Simulation summary

## Y$_{5}$In$_{4}$Al (P4/mmm)
r2SCAN results
R(450 nm): 62 %
R(550 nm): 60 %
R(633 nm): 61 %
R(650 nm): 61 %

## Mg$_{4}$ZrRh$_{5}$ (P4/mmm)
r2SCAN results
R(450 nm): 49 %
R(550 nm): 52 %
R(633 nm): 54 %
R(650 nm): 54 %

## SrZn$_{2}$Ga$_{5}$ (Immm)
r2SCAN results
R(450 nm): 74 %
R(550 nm): 74 %
R(633 nm): 74 %
R(650 nm): 73 %

## NbNi$_{4}$Zn$_{3}$ (R$\bar{3}$m)
r2SCAN results
R(450 nm): 58 %
R(550 nm): 60 %
R(633 nm): 60 %
R(650 nm): 59 %